{"compound": "single oxygen vacancy with an added NH unit near the amorphous HfO2/amorphous In2O3 heterointerface", "system": "depth in a-HfO2 = 0.0 Å, relative to interface 1", "method": "HISS", "remark": "one site in one model; the glass itself may hold the carrier; the passivant doesn't stay bonded at the defect; includes a wider rearrangement of the stack; its depth differs with its charge; the same calculation in HSE06 missed its lab check", "ε(+3/0) − E_VBM, a-In2O3 [eV]": 2.16}
{"compound": "anatase-type TiO2 containing 1 oxygen vacancy and 2 Ti-site Er for every 16 formula units", "system": "lowest-energy configuration found, zero stress, space group P1, axes of the ideal anatase cell with a ≤ b", "method": "PBEsol on r2SCAN+rVV10 geometries", "remark": "not checked against measurements; the anatase cell is probably only metastable", "site-averaged aa component of the Er Born effective charge tensor [e]": 3.87, "avg. Er Born effective charge (BEC, bb component) [e]": 4.28, "mean Er Born charge Z* parallel to the c axis [e]": 4.35, "site-averaged aa component of the Ti Born effective charge tensor [e]": 5.89, "avg. Ti Born effective charge (BEC, bb component) [e]": 6.25, "mean Ti Born charge Z* parallel to the c axis [e]": 5.37}
{"compound": "wurtzite GaN", "space_group": "P6_3mc, No. 186", "system": "fluorine incorporated on the nitrogen sublattice neighboring fluorine incorporated on the nitrogen sublattice, lowest formation energy configuration for each q", "method": "HSE06", "remark": "not checked against measurements", "change in defect formation energy at -1.5% volumetric strain under hydrostatic deformation, charge state 0 [meV]": 172, "change in defect formation energy at +1.5% volumetric strain under hydrostatic deformation, charge state 0 [meV]": -181, "change in defect formation energy at -2% biaxial strain in the (001) plane for charge state 0 [meV]": 384, "change in defect formation energy at +2% biaxial strain in the (001) plane for charge state 0 [meV]": -477, "strain-induced shift in formation energy for the lowest-energy defect orientation, uniaxial stress along [100], -1% strain, q = 0 [meV]": 8, "strain-induced shift in formation energy for the lowest-energy defect orientation, uniaxial stress along [100], +1% strain, q = 0 [meV]": -136}
{"compound": "reaction Ir(C2H4)2(acac)(g) → Ir(s) + 17/4 C(s) + CO2(g) + 15/4 CH4(g)", "system": "acac: acetylacetonate", "method": "r2SCAN+rVV10//rev-vdW-DF2", "remark": "this method missed its lab check, putting depositions too far uphill", "reaction energy from total electronic energies [eV]": -4.37, "thermodynamic driving force as ΔG of reaction at 200 °C, each gas at 1 bar [eV]": -6.84, "thermodynamic driving force as ΔG of reaction at 300 °C, each gas at 1 bar [eV]": -7.31, "thermodynamic driving force as ΔG of reaction at 400 °C, each gas at 1 bar [eV]": -7.76}